formula  case  theory  remark  base-10 logarithm of the per-bond Eyring rate (s⁻¹) in neat water at 80 °C  base-10 logarithm of the per-bond Eyring rate (s⁻¹) in neat water at 160 °C
aqueous cleavage of the Si-Ge bond of Si(OH)-Ge at a corner of a ten-atom cage cut from silicon and capped with H, as on a (111) face, with Si elsewhere (a cluster model of SiGe) by water  3 further explicit waters, in pure water, direct path with no adduct  PBE0-D3(BJ)/SMD//B3LYP-D4  this method missed its lab check; the change with temperature is unreliable; ωB97M-V's barriers for Ge and SiGe are far above those from measured etch rates  0.1  0.9
hydrolysis of the Ge–O bond of GeH3-OH in aqueous solution  3 further explicit waters, in pure water, associative path  ωB97M-V/C-PCM//B3LYP-D4  this method missed its lab check; the change with temperature is unreliable  -3.4  -1.8